Simulation summary

Crystal, System, Method, Remark, Result
intermediate of the gas-phase ligand exchange MoCp2Cl2 + AlH3 → MoHCpCl2 + AlH2Cp, "S = 0, new bonds formed and old bonds not yet broken", r2SCAN-D4//ωB97X-D3(BJ), not checked against measurements, ΔH(298 K) relative to separated reactants -22.2 kJ/mol
"two-layer PtSSe on PtSe2 heterostructure in the AbC AcB stacking, with Se-Pt-S sequence from the bottom in the top layer", "sites labeled bottom to top, uppercase for anions and lowercase for cations, strained to the same lattice parameter", optB86b-vdW, not checked against measurements; sensitive to the choice of valence shells, distance from the top atomic plane of the lower layer to the bottom atomic plane of the upper layer 2.881 Å
the gas-phase addition WOF4 + BCl3 → W(BCl2O)ClF4, -, PW6B95-D3(BJ)//ωB97X-D3(BJ), not checked against measurements, "enthalpy of activation at 298 K (singlet pathway, from separated reactants) 49.6 kJ/mol"
Si on W's site beside a vacancy of S in free-standing monolayer 2H-WS2, -, HSE06 hybrid DFT, "such sites, shapes and spins missed their lab check", "M_tot (spin only, q = -1) 1 μ_B; d_NN(Si–S), q = -1 2.23 Å; net atomic charge of Si from Bader analysis, charge state -1 2.32 e; M_tot (spin only, q = -2) 0.0 μ_B; d_NN(Si–S), q = -2 2.22 Å; net atomic charge of Si from Bader analysis, charge state -2 2.33 e"
"splitting of an adsorbed H2 molecule into 2 H adatoms on F-precovered Ru(0001), F coverage 11.8 nm⁻²", slab cell with a surface area of 1.02 nm², optB88-vdW//rev-vdW-DF2, the same calculation in rev-vdW-DF2 missed its lab check on clean surfaces' barriers; it binds differently on the clean surface, "ΔΔE_TS (covered − clean, each vs. gas phase) 1.06 eV"
"hydroxylated rutile SnO2(110), with 4.7 terminal OH and 4.7 bridging OH per nm²", "O atom (in C2H3O2; bonded to C; accepting an H bond from O) of the adsorbed product of the step OH* + AcOH → OAc* + H2O, coverage 0.78 per nm²", r2SCAN ΔSCF on r2SCAN+rVV10 geometries, not checked against measurements; the product may have lower forms, "O 1s binding energy shift relative to O bonded to C in gas-phase AcOH -1.13 eV; initial-state term of ΔE_B(O 1s) relative to O attached to C in AcOH gas 0.49 eV; electronic relaxation part of the oxygen 1s XPS shift, referenced to O attached to C in AcOH vapour -1.62 eV"
single H-for-Ni substitution in the top atomic plane of a ferromagnetic Ni(100) slab, "H in a side position in the vacancy, including vacancy formation", r2SCAN+rVV10 on rescaled rev-vdW-DF2 geometries, the same calculation in rev-vdW-DF2 missed its lab check on pure metals, substitutional formation energy of H on the Ni site relative to ½ H2(g) and ferromagnetic bulk Ni 0.00 eV; segregation energy E_seg with respect to the same type of site at a depth of 5.2 Å (negative if this site is favoured) -1.41 eV
In-Zn-O in the amorphous phase (In:Zn at. ratio 2:1), "O atom (bonded to 4 In and 1 Zn; 2.26 Å from the defect) at an O vacancy (charge +2; the missing O was bonded to 3 In; nearest metals In at 1.9 Å, In at 2.2 Å, In at 2.5 Å, In at 3.0 Å and In at 3.2 Å)", r2SCAN meta-GGA, "not checked against measurements; a learned potential made the glass; without the cell's charged background, about 0.2 eV higher per unit of positive charge; with the core hole its sign may differ", "O 1s binding energy shift in the initial-state approximation, relative to the O mean in the pristine film 0.40 eV; initial-state ΔBE(O 1s) vs. the same atom without the defect 0.33 eV"
"In-Ga-Zn oxide (amorphous, 3:2:1 metal atomic ratio)", "O atom (bonded to 3 In; 3.22 Å from the defect) at an O vacancy (charge 0; the missing O was bonded to 3 In and 1 Ga; nearest metals In at 1.9 Å, In at 2.1 Å, In at 2.4 Å, Ga at 2.4 Å and Ga at 3.7 Å)", r2SCAN meta-GGA, not checked against measurements; a learned potential made the glass; it may ionize in a larger cell; with the core hole its sign may differ, "O 1s binding energy shift in the initial-state approximation, relative to the O mean in the pristine film -1.16 eV; initial-state ΔBE(O 1s) vs. the same atom without the defect 0.00 eV"
reaction 2 Ni(PF3)4(g) + 27 [Al(CH3)2Cl]2(g) + 57/2 H2(g) → Ni2Al3(s) + 24 Al(CH3)2F(g) + 27 Al(CH3)Cl2(g) + 33 CH4(g) + 8 PH3(g), -, ωB97M-V with measured sublimation enthalpies and rev-vdW-DF2's formation energy of the solid, this method missed its lab check, Δ_rH(298 K) -1.43 eV
N in place of O at the 180° domain wall on (010) in polar orthorhombic (Pca21) HfO2, "with the tetragonal pattern kept and the polar layers in register, at -2% biaxial strain across the polar axis, charge -1, defect at (0.25, 0.75, 0.25) of the non-polar parent's cell, 3-fold O site, one defect per 52 Å² of wall, wall moving with oxygen staying in its cation tetrahedron", HSE06 on r2SCAN+rVV10 geometries, "not checked against measurements; the wall slides freely from some places; uncorrected for its images' field, which can attract the wall", "overall activation energy for the domain wall to cross the defect, easier direction 0.540 eV; overall barrier to wall passage through the defect, higher-barrier direction 0.541 eV"
"chlorinated α-Al2O3(0001), with 5.1 terminal Cl and 5.1 bridging OH per nm²", "reaction O-H* + AlMe3 → O-AlMe2* + CH4 (first ligand exchange), 1.37 nm² cell", RPBE//r2SCAN+rVV10, r2SCAN+rVV10 missed its lab check on barriers, "activation energy, taken as the largest minimum-to-saddle rise 2.36 eV; transition-state energy relative to the separated reactants 2.90 eV; reverse activation barrier, highest minimum-to-saddle-point rise 3.17 eV; overall energy barrier including desorption (largest rise from any state to a subsequent one) 2.90 eV"
interfacial Cr in the Rh(111)/Si3N4(0001) coincidence interface (beta polymorph of Si3N4), "one impurity atom per 1.56 nm², near-coincidence match of 25:3 surface cells, in-plane rotation 30°, misfit accommodated by straining Si3N4 2% and 2%", RPBE, "the same calculation in r2SCAN missed its lab check; an idealized interface, with no sites tried inside the Si3N4; the fracture surfaces are metastable; includes a transfer of charge that parted faces wouldn't have", "free-surface minus interface segregation energy per solute atom (Rice-Wang, negative = embrittling), with the solute on the Si3N4 fracture surface 1.13 eV"
hydrogen-terminated silicon (111) with one Si-H bond per top-layer atom, "etch step (*Si)3SiI + HI(g) → (*Si)2SiI2 + *SiH (HI breaking the Si-Si back bond), A_cell = 1.15 nm²", transition-state theory on HSE06-D3(BJ)//r2SCAN+rVV10 with a ωB97M-V cluster correction, r2SCAN+rVV10 missed its lab check on barriers, log10 of the forward rate per vacant site (s⁻¹) from the gas at a reactant partial pressure of 1 Torr and 25 °C -29.9; log10 of the forward rate per vacant site (s⁻¹) from the gas at a reactant partial pressure of 1 Torr and 250 °C -15.8; log10 of the forward rate per vacant site (s⁻¹) from the gas at a reactant partial pressure of 1 Torr and 600 °C -8.2; log base 10 of the per-second reaction rate constant of the adsorbed species at 25 °C -23.6; log base 10 of the per-second reaction rate constant of the adsorbed species at 250 °C -8.2
otherwise bare InP(110), "reaction SiH3* → SiH2* + H* (decomposition of an adsorbed fragment; the group's H moves to a surface P atom that is three or more bonds from its site, and its Si atom bonds to a surface In atom that is two bonds from its site) at two bonded surface atoms (In-SiH3 and P-H), in-plane supercell area 1.47 nm²", transition-state theory on ωB97M-V//r2SCAN+rVV10, r2SCAN+rVV10 missed its lab check on barriers, log10 of the rate constant in s⁻¹ at 400 °C -1.9; log10 of the rate constant in s⁻¹ at 550 °C 0.7; log10 of the rate constant in s⁻¹ at 700 °C 2.5
SiMe3(NHSiMe3) adsorbed on bare GaAs(110), "adsorbed as the whole molecule, 0.74 per square nanometre", ωB97M-V//r2SCAN+rVV10, the same calculation in r2SCAN+rVV10 missed its lab check, E_ads (negative for stable adsorption) -1.10 eV